Within harmonic transition-state theory on RPBE//rev-vdW-DF2, the reaction Ru(chd)(CO)3* → Ru(chd)(CO)2* + CO* on Al-terminated RuAl(100) precovered with 1.9 CH3CH(CH2)CH3 per nm² (1.61 nm² cell, chd: 1,3-cyclohexadiene) (remark: DFT didn't follow the whole path; may be too fast, as any rise to the separated fragments isn't counted; the reactant is unbound in this method, so this means little) is found to have a log10 of the forward rate constant in s⁻¹ at 200 °C of 4.7, a log10 of the forward rate constant in s⁻¹ at 300 °C of 6.1 and a log10 of the forward rate constant in s⁻¹ at 400 °C of 7.0.